When Cd3SSeTe (P3m1) is calculated with PBEsol, the volume is 28.9 Å³ per atom. We ran PET-OMat-S (machine-learned potential) on a two-dimensional (2D) nanosheet of ZnCdCl4 (+2% biaxial strain in its plane) and found that its energy relative to the unstrained cell is 4.491 meV/atom and its mean in-plane stress, positive in tension is 0.853 N/m. When Ge3Si3N8 (Cc) is calculated with PBE, the lattice constant a is 8.023 Å, the lattice constant b is 14.03 Å, the lattice constant c is 5.827 Å, the density is 4.193 g/cm³, the mean distance to the nearest neighbour is 1.765 Å and the β of the conventional cell is 90.59 °. We ran PBE on Ga7In6Cr13 (R-3m) and found that its volume is 16.3 Å³ per atom.